First-principles data

β-Ga2O3, nearest-neighbor Al_Ga–Ti_Ga pair, charge 0, spin 1/2, on the Ga site with 6 O at a mean 2.00 Å and the Ga site with 6 O at a mean 2.00 Å, about C1 symmetry, nucleus: Ga with 4 O at 1.82 to 1.86 Å, 3.33 Å from the atom with the most spin / HSE06 hybrid DFT / ⁶⁹Ga quadrupole coupling constant: 15.2 MHz / quadrupole asymmetry parameter: 0.83 / local spin population from Voronoi analysis: 0.003 electrons / s-orbital spin population in the atom's PAW sphere: 0.002 electrons / p-projected spin magnetization within the atom's PAW sphere: 0.001 electrons
wurtzite GaN, Au_Ga center, charge -1, spin 1/2, about C3v symmetry, nucleus: Ga with 4 N at 1.95 to 1.96 Å, 5.19 Å from the atom with the most spin / DD-PBE0 on HSE06 geometries / ⁶⁹Ga quadrupole coupling constant: 4.61 MHz / local spin population from Voronoi analysis: 0.001 electrons